First-principles data

When Si-terminated C49-TiSi2(021) with S in place of one Si atom 5.1 Å below the surface (setting with a < c < b) is calculated with r2SCAN+rVV10 on rescaled rev-vdW-DF2 geometries (remark: the same calculation in rev-vdW-DF2 missed its lab check on pure metals; the real surface would probably be partly covered by its own adatoms), the substitution energy (S taken from gaseous H2S minus H2, Si returned to solid Si) is 0.54 eV.
When Rh_Ru in the first atomic plane of stepped Ru(10-15) is calculated with rev-vdW-DF2 (remark: this method missed its lab check on pure metals), the substitution energy (Rh taken from solid Rh, Ru returned to solid Ru) is -0.44 eV and the segregation energy (from the like site 3.9 Å deep, negative if this site is favored) is -0.43 eV.
When substitutional Zn at the Si site 3.4 Å below the Si/Ti-terminated TiSi(210) surface (cell axes ordered b < c < a) is calculated with RPBE on rescaled rev-vdW-DF2 geometries (remark: the same calculation in rev-vdW-DF2 missed its lab check on pure metals), the substitution energy (Zn taken from solid Zn, Si returned to solid Si) is 1.29 eV and the segregation energy (from the like site 5.0 Å deep, negative if this site is favored) is 0.09 eV.
We ran BEEF-vdW on rescaled rev-vdW-DF2 geometries on Sn_Mo in MoSi2(10-11) (hexagonal, Si termination, site depth 4.6 Å) (remark: the same calculation in rev-vdW-DF2 missed its lab check on pure metals) and found that its substitution energy (Sn taken from solid α-Sn, Mo returned to solid Mo) is 5.40 eV.